optB88-vdW//rev-vdW-DF2 predicts that Al(C2H5)3* → Al(C2H5)2* + C2H5* on C2H5-precovered (4.0 nm⁻²) Al/Rh-terminated RhAl(110) (supercell area of 1.01 nm²) (remark: the same calculation in rev-vdW-DF2 missed its lab check on clean surfaces' barriers; the barrier may be too high, as the path starts above the reactants' lowest state; the layer rearranges into a higher form than its reference, and a lower one may exist; the saddle is mainly another motion than the bond's breaking) has a transition-state energy referenced to the vapor-phase reactant of -0.37 eV and a transition-state energy relative to that on the clean surface, both referenced to the gas phase of 1.05 eV. r2SCAN+rVV10 gives the reaction O-H* + Ti(C5Me5)(OMe)3 → O-Ti(C5Me5)(OMe)2* + MeOH (first ligand exchange) on hydroxylated α-Al2O3(0001), with 15.3 bridging OH per nm² (1.37 nm² cell) (remark: other bonds change too) a d(Ti–O) of the new bond in the product of 1.79 angstrom. CCSD(T)//ωB97X-D3(BJ) predicts that the gas-phase protolysis Sn(CH3O)3(CH3) + CH3OH → Sn(CH3O)4 + CH4 has a H(products) − H(reactants) at 298 K of -25.6 kJ mol⁻¹. PBEsol on r2SCAN geometries gives Cr impurity in tungsten carbide (space group P-6m2, no. 187) (chemical-potential range limited by precipitation of the pure elements or by vacancies forming spontaneously, without other compounds as competing phases) (remark: not checked against measurements) a Q_int (equilibrium, W-rich, from the most stable site) of 9.42 eV and a Q_int (equilibrium, C-rich, from the most stable site) of 9.92 eV. r2SCAN gives vacancy-assisted Au migration in tantalum hemicarbide (space group P-3m1, no. 164) (Ta-site substitutional–vacancy pair, vacancy also on the Ta site) (remark: not checked against measurements; activation energies built on it missed their lab check) an activation energy for migration within the (001) plane of 3.43 eV, an upper limit on the migration energy for diffusion in all three dimensions of 4.99 eV and a maximum saddle-point energy of the dopant-moving jumps, with the lowest dopant–vacancy pair as zero of 2.15 eV. transition-state theory on HSE06-D3(BJ)//r2SCAN+rVV10 with a CCSD(T) cluster correction gives the etch step (*Si)3Si(OH) + HF(g) + H2O(g) → (*Si)2SiF(OH) + *SiH + H2O(g) (HF breaking the Si-Si back bond, with H2O as the proton's relay) on OH-terminated Si(111) (one OH per top-layer Si) (cell area 1.15 nm²) (remark: r2SCAN+rVV10 missed its lab check on barriers; a higher saddle may lie on the way) a log₁₀ of the surface reaction rate constant k (s⁻¹) from the adsorbed state at 25 °C of -23.7, a log₁₀ of the surface reaction rate constant k (s⁻¹) from the adsorbed state at 250 °C of -8.0 and a log₁₀ of the surface reaction rate constant k (s⁻¹) from the adsorbed state at 600 °C of 0.4. one-shot HSE06 on r2SCAN+rVV10 orbitals and geometries predicts that a slab model of the orthorhombic Pca21 HfO2 (011) surface (free-standing, 8 cation layers) (polar direction [001], 1×2 periodicity, OH⁻/H⁺ adsorbed on the positive/negative surface, 3 of each ion per 74 Å² cell) (remark: not checked against measurements; includes the effect of the field from its faces' net charge; the bare film is only metastable; it may have no barrier to the lower form; only metastable) has a H2O uptake energy of the bare film, normalised to the number of charge pairs placed on its faces (negative if favourable) of -2.226 eV. r2SCAN predicts that an excess oxygen atom in a-Ru80P20 (before zero-point correction, for one supercell, atom in its lowest-energy position 1.92 Å, 2.04 Å, 2.05 Å and 2.10 Å from four nearby Ru atoms) (remark: not checked against measurements; a most stable site has a host atom moved to another place, and a lower one may have been missed; a learned potential made the glass) has a ΔE_sol per atom from triplet O2(g) at the lowest-energy site of -0.70 eV.